Computed values

The etch step (*Si)3Si(NH2) + HF(g) → (*Si)2SiF(NH2) + *SiH (HF breaking the Si-Si back bond) on Si(111):H (1 H per top Si) (periodic slab with a lateral area of 1.15 nm²) was studied in transition-state theory on RPBE//r²SCAN+rVV10 (remark: r2SCAN+rVV10 missed its lab check on barriers), where its log10 of the reaction rate per free site in s⁻¹ from the gas phase at 1 Torr and 25 °C equals -27.3, its log10 of the reaction rate per free site in s⁻¹ from the gas phase at 1 Torr and 250 °C equals -14.5, its log10 of the reaction rate per free site in s⁻¹ from the gas phase at 1 Torr and 600 °C equals -7.6, its log base 10 of the per-second reaction rate constant of the adsorbed species at 25 °C equals -21.5 and its log base 10 of the per-second reaction rate constant of the adsorbed species at 250 °C equals -7.0.